Calculated properties

At the r2SCAN with semicore states level, a Zn atom (bonded to 4 O at 1.94 to 2.10 Å) in amorphous ternary oxide containing gallium and zinc in a mole ratio of 1 to 1 (defect-free, quenched sample 7) (remark: such values missed their lab check; a learned potential made the glass) shows a ⁶⁷Zn quadrupole coupling C_Q (eQV_zz/h) of 12.1 MHz.

At the DD-r2SCAN level, the V_O-Ca_Y complex in cubic Y2O3 (in its lowest form at each charge) (remark: not checked against measurements) shows a relaxation volume of the defect with charge +1, electron chemical potential at the VBM of 3.5 Å³, a charge-state +1 relaxation volume, Fermi level pinned to the conduction band edge of 8.1 Å³, a lowest (most negative or least positive) strain derivative of the formation energy among defect orientations, (001) biaxial tension, charge state +1, Fermi level at the valence band maximum of -50 meV/%, a maximum dE_f/dε over defect orientations for biaxial tensile strain in the (001) plane, q = +1, EF at the VBM of -17 meV/%, a dE_f/dε for uniaxial stress ∥ [110] (ε > 0 in tension, q = +1, EF = E_VBM, min. over orientations) of -29 meV/% and a strain coefficient of the formation energy (tension positive) for uniaxial loading along [110] with free lateral relaxation, most positive over orientations, charge +1, Fermi level at EV of 1 meV/%.

At the ωB97X-D3(BJ) level, the precursor complex of the gas-phase proton-transfer ligand exchange Pt(acac)2 + HN(CH3)2 → Pt(N(CH3)2)(acac) + Hacac (singlet; Hacac: acetylacetone (enol), acac: acetylacetonate) shows a H-O bond distance (bond that forms during the reaction) of 1.80 angstrom and a Mayer bond order (MBO) of the H–O bond created during the reaction of 0.13.

According to LAK on r2SCAN geometries, 3C-SiC:Tl (F-43m, [Tl] = 3.0×10²¹ cm⁻³, 6.25% of Si sites) (periodic array of neutral dopants, at the undoped r2SCAN lattice, no spin-orbit coupling) (remark: not checked against measurements; its carriers are neither clearly free nor bound) has a conduction-band shift ΔEc relative to the undoped crystal, aligned at the host cores of 0.282 eV, a Bloch spectral weight of the CB edge of 89 %, a Tl-projected weight of the conduction-band edge of 6.0 % and an exchange splitting of the conduction band minimum (minority minus majority spin) of 0.001 eV.

At the RPBE on rescaled PBEsol geometries level, a (331) slab of TiN [Fm-3m, #225] (unreconstructed, vicinal to Ti-ended (111), second lowest-energy edge termination in PBEsol at midway chemical potentials, whose least coordinated atom is Ti with 2 neighbours, with 0.33 fewer N atoms per period than the crystal and its terraces would have) (remark: not checked against measurements) shows an E_vac − EF of 3.59 eV. In experiments on TiN (Fm-3m), the work function is 3.75 eV.

According to ωB97M-V//ωB97X-D3(BJ), the product complex of the gas-phase protolysis Rh(Me-amd)(CO)2 + N2H4 → Rh(NH2NH)(CO)2 + HMe-amd (singlet; HMe-amd: N,N'-dimethylacetamidine, Me-amd: N,N'-dimethylacetamidinate) (remark: not checked against measurements) has a H − H(separated reactants) at 298 K of -19.9 kJ/mol.

At the harmonic transition-state theory on r2SCAN+rVV10//rev-vdW-DF2 level, the reaction Ti(N(CH3)2)3(Cp)* → Ti(N(CH3)2)2(Cp)* + N(CH3)2* on Si-terminated C54-TiSi2(111) precovered with 2.8 (Cp) per nm² (1.82 nm² cell) (remark: the same calculation in rev-vdW-DF2 missed its lab check on clean surfaces' barriers; may be too fast, as any rise to the separated fragments isn't counted) shows a log₁₀ of the forward rate constant kf (s⁻¹) at 200 °C of -3.1, a log₁₀ of the forward rate constant kf (s⁻¹) at 300 °C of -0.6, a log₁₀ of the forward rate constant kf (s⁻¹) at 400 °C of 1.2 and a log10 of the probability of reaction per impinging gas molecule at 300 °C, provided the layer does not block it of -12.4.

At the optB86b-vdW on r2SCAN geometries level, the point defect Hf_Os in OsAl [Pm-3m, #221] (remark: not checked against measurements) shows a dissolution energy of Hf with elemental bulk Hf and Os as reference states of 0.05 eV.

At the LAK on r2SCAN geometries level, an O atom (bonded to 3 In; 3.09 Å from the defect) at interstitial H (charge +1; as a hydroxyl; nearest metals Ga at 2.3 Å, Ga at 2.4 Å, In at 2.5 Å, Ga at 3.0 Å and In at 3.0 Å) in amorphous ternary oxide containing indium and gallium in a mole ratio of 1 to 2 (remark: such values missed their lab check; a learned potential made the glass) shows an oxygen-17 quadrupolar coupling C_Q of 4.68 MHz.

According to transition-state theory on RPBE, a lone Fe adatom at a square-microfaceted A step on Ni(111) (remark: the same calculation in r2SCAN+rVV10 missed its lab check on barriers) has a Γ_hop per path for step descent at 25 °C of 68 s⁻¹, a Γ_hop per path for step descent at 100 °C of 8700 s⁻¹, a Γ_hop per path for step descent at 250 °C of 2.2e+06 s⁻¹ and a Γ_hop per path for step descent at 400 °C of 4.8e+07 s⁻¹.

At the rev-vdW-DF2//r2SCAN+rVV10 level, the reaction O-H* + (O)2ZrCl2* → (O)3ZrCl* + HCl (later ligand exchange; following O-H* + ZrCl4 → O-ZrCl3* + HCl and then O-H* + O-ZrCl3* → (O)2ZrCl2* + HCl; the grafted Zr is bonded to two O and one OH of the surface) on (0001)-oriented α-Al2O3 with a hydroxylated surface, 15.3 bridge-bonded OH per nm² (1.37 nm² cell) (remark: r2SCAN+rVV10 missed its lab check on barriers; a higher saddle may lie on the way; other bonds change too; the products lie above the transition state; the saddle covers only part of the step) shows a ΔE‡ of 1.12 eV and a maximum uphill energy along the full pathway through desorption, from any state to any later one of 1.42 eV.

At the ωB97X-D3(BJ) level, the homogeneous gas-phase protolytic reaction between In(OH)F2 and H2O producing In(OH)2F and HF shows a ΔS_rxn at 298 K and 1 bar of -14.2 J/(mol K) and a zero-point energy correction to the reaction enthalpy of -1.3 kJ/mol.